DFT results

Crystal & System & Functional & Shortest distance from the molecule's O to the surface's Mo [angstrom] & Shortest distance from the molecule's C to the surface's Mo [angstrom] & Maximum adsorption-induced C–O bond stretching in the molecule [%] & Total Bader charge of the adsorbed molecule [e] \\
\hline
clean Mo(110) & acetylacetone (enol) adsorbed, 1.12 nm² supercell & r2SCAN+rVV10 & 2.04 & 2.22 & 10 & -1.25 \\